Computed values

We ran binary-encounter-Bethe (BEB) theory on G0W0 levels//ωB97X-D3(BJ) on gaseous AlMe2(NH2) (name: amidodimethylaluminium) (remark: not checked against measurements) and found that its 70 eV total electron ionisation (EI) cross-section is 12.6 Å², its 100 eV total electron ionisation (EI) cross-section is 12.0 Å², its 200 eV total electron ionisation (EI) cross-section is 9.31 Å², its 500 eV total electron ionisation (EI) cross-section is 5.35 Å² and its 1000 eV total electron ionisation (EI) cross-section is 3.21 Å².